First-principles data

Task: estimate the r2SCAN+rVV10 result for an F atom (bonded to Mo; one of 3 alike) of intact adsorbed MoF6 on fluorinated wurtzite ZnO(10-10), with 11.9 F per nm² (coverage 0.75 per nm²) (remark: the surface is metastable, as it has a lower form; partly dissociated, with a bond stretched by over 18%; at best metastable, as a reacted form is lower; a bond of the surface opens).
Answer: fluorine–molybdenum bond length 1.85 Å and height along the surface normal, measured from the adsorbate-free slab's topmost heavy atom 0.9 Å